Computed values

NiMnF6 (#148) was studied in r2SCAN+U, where its B/G equals 1.01, its longitudinal sound velocity equals 4.75 km/s, its S-wave velocity V_S equals 3.10 km/s, its average sound speed v_avg equals 3.40 km/s, its Debye temperature (Θ_D) equals 449 K and its κ_min equals 1.2 W m⁻¹ K⁻¹.
Within r2SCAN+rVV10, SnVTe4 (#12) is found to have a ρ × λ (worst axis) of 92.1 ×10⁻¹⁶ Ω m².
Within r2SCAN meta-GGA, ThZn4 (#139) (remark: metallic, and in good metals electrons carry most of the heat) is found to have a B/G of 1.86, a longitudinal sound velocity of 4.35 km/s, a S-wave velocity V_S of 2.43 km/s, an average sound speed v_avg of 2.71 km/s, a Debye temperature (Θ_D) of 305 K and a κ_min of 0.73 W m⁻¹ K⁻¹.
Sr4GaP4 (#137) was studied in r2SCAN+rVV10, where its single-crystal elastic constant C11 equals 83.7 GPa, its single-crystal elastic constant C12 equals 45.8 GPa, its single-crystal elastic constant C13 equals 29.1 GPa, its single-crystal elastic constant C33 equals 90.4 GPa, its single-crystal elastic constant C44 equals 23.9 GPa and its single-crystal elastic constant C66 equals 39.6 GPa.